First-principles data

crystal	system	method	remark	activation energy from the adsorbed state [eV]	saddle-point energy relative to the separated-reactant asymptote [eV]	reverse barrier [eV]	overall activation energy (maximum energy increase from any state to any subsequent state) [eV]
α-cristobalite SiO2(101) with 4.9 single silanols per nm²	etch step (*O)3SiBr + HF(g) → (*O)2SiBrF + *OH (HF breaking the Si-O back bond), 1.63 nm² cell	RPBE//r²SCAN+rVV10	r2SCAN+rVV10 missed its lab check on barriers	1.68	1.36	0.02	1.71